We ran DFT-PBEsol on Oᵢ[0] in orthorhombic AgAl₆NiTi₄ (space group Imm2) (simulation box of 24 atoms) and found that its density of electronic states g(E) within roughly 0.4 eV on either side of the Fermi level is 0.586 states/eV per atom.
We ran DFT (r2SCAN) on Ti_Mo (site 2 of 2) in monoclinic Mo₂O₉Zn₃ (space group P2₁/m) (substitution level 1/4) (remark: doubtful) and found that its total spin magnetic moment of the cell is 2 Bohr magnetons.
When a (101̄1) slab of rhombohedral Cu₃Si₂ (space group R3̄m) (film thickness 9.3 Å) is calculated with DFT-PBEsol, the surface energy γ is 1.3 J m⁻².
We ran DFT-PBEsol on the (10-10) surface of Ti5Ta (space group P-62m) (4.3 Å film) (remark: doubtful: the cells may differ in a second way, such as a distortion that only some of them made, so their differences needn't come from the stated change) and found that its surface energy γ is 1.9 J m⁻².
When tetragonal BNaO₄Ti (space group I4̄) is calculated with MACE-MPA-0 (machine-learned potential), the heat of formation is -2.7 eV per atom.
We ran DFT-PBEsol on V_Te[0] (site 2 of 7) in triclinic Ge₇SeSnTe₇ (space group P1) (32-atom supercell, referenced to the pure elements) (remark: doubtful: a label or description may not fit the structure that was computed) and found that its formation enthalpy is 1.8 eV.
We ran BEEF-vdW on a (110) slab of tetragonal AgMg₂Y₃ (space group P4/mmm) (film thickness 7.8 Å) (remark: doubtful: it includes the strain energy of another functional's geometry) and found that its surface energy γ is 1.0 J m⁻².
We ran DFT-PBEsol on a (001) slab of wolframite-type iron(III) vanadate (film thickness 4.8 Å) (remark: not the ground state) and found that its electron affinity χ is 6.5 eV.
When Cu substituting for Zn (next to 4 Ru and 8 Zn) in RuAg2Zn5 (space group C2/m) (1 in 20) is calculated with DFT-PBEsol, the density of electronic states g(E) within roughly 0.4 eV on either side of the Fermi level is 0.343 states/eV per atom.
We ran r2SCAN+D3(BJ) on Ti_Ta in tetragonal ditantalum silicide (space group I4/mcm) (substitution level 1/16) and found that its density of electronic states g(E) within roughly 0.4 eV on either side of the Fermi level is 0.541 states/eV per atom.
We ran hybrid DFT (HSE06) on tetragonal LaRh₄Sn₆ (space group I4̄2m) and found that its calculated bandgap is 0.0 eV.
We ran r2SCAN+D3(BJ)-ATM on tetragonal ordered AlP₀.₅As₀.₅ (space group I4̄2d) and found that its direction-averaged hole mass m_h (harmonic mean) is 0.317 m₀.
We ran hybrid DFT (HSE06) on the (100) surface of ScHfSn (space group P4/nmm) (8.4 Å film) and found that its density of electronic states g(E) within roughly 0.2 eV on either side of the Fermi level is 0.759 states/eV per atom.
We ran DFT (r2SCAN) on P_O (5-fold site) in monoclinic lithium orthotantalate (space group P2/c) (substitution level 1/16) (remark: doubtful) and found that its total spin magnetic moment of the cell is 1 Bohr magnetons.
When the (101) surface of FePt5 (space group P4/mmm) (8.0 Å film) is calculated with DFT (LDA), the total magnetic moment per atom is 0.6 μB/atom.
When a (112̄0) slab of trigonal IO₆PbSc (space group P312) (film thickness 10.7 Å) is calculated with HSEsol, the calculated smallest direct gap is 3.445 eV.